DFT results

compound	symmetry	system	method	remark	result
B4N3P	P-43m	-	PBEsol	-	lowest optical phonon at the zone centre (negative if imaginary) 476.1 cm⁻¹; mean electronic relative permittivity 6.168; long-wavelength refractive index (mean over directions) 2.484; birefringence (extraordinary less ordinary index) 0.000
HfPtTe4	P2/m, #10	-	LDA	-	density of states within about 0.2 eV of the Fermi level 0.425 states/eV per atom
ZrTi4N5	Immm	at 1.5 GPa	GFN1-xTB (tight binding)	-	volume 9 Å³/atom
CuBiO2	Immm, #71	-1.5% biaxial strain in the (010) plane	r2SCAN	-	lattice constant a 3.932 Å; lattice constant b 5.966 Å; lattice constant c 11.03 Å; density 7.822 g/cm³; mean distance to the nearest neighbour 1.905 Å; shortest distance from O to its first shell of neighbours 1.810 Å
MgZnO2	P3m1, #156	+3% biaxial strain in the (0001) plane	WC	doubtful: it relaxed to a cell whose proportions differ from the given one's by over 8%	energy relative to the unstrained cell -10.09 meV/atom; mean in-plane stress, positive in tension -8.899 GPa
Ba3BPO3	P63/mmc	+2% biaxial strain in the (0001) plane	LDA	-	mean electronic relative permittivity 5.302; long-wavelength refractive index (mean over directions) 2.303
SrCaZr2O6	Imm2	-	LDA+U	-	mean electron mass 0.70 m_e
NaLiO	P6_3/mmc, #194	-	LDA	-	hole mass (harmonic mean over directions) 1.430 m_e
BaTbMn2O6	Cmmm, #65	-	PBE+U	-	volume 12 Å³/atom
YNi3	Pm-3m, #221	-	AM05	doubtful	spin polarisation near the Fermi level -48.34 %
BaLi2Se2	I4/mmm, #139	-	PBEsol	doubtful	mean electron mass 0.44 m_e
Ni3Ag3Sn2	P4mm, #99	-	MACE-MPA-0 (machine-learned potential)	without LO-TO splitting	top optical phonon 193 cm-1
CdZnSeTe	P3m1, #156	-	PBE+D3(BJ)	-	volume 28 Å³/atom
Sc3Ni2GeSi2	Cmcm, #63	-	PBE	-	largest spin moment on one atom 0.000 μB
Li2Ag3In3	Cm, #8	-1.5% biaxial strain in the (001) plane	PBE+D3(BJ)	doubtful: the k-mesh, or the interpolation on it, may be too coarse	density of states within about 0.2 eV of the Fermi level 0.264 states/eV per atom
MnPtCo2Ni4	Pmm2, #25	-	PBEsol	-	computed band gap 0.0 eV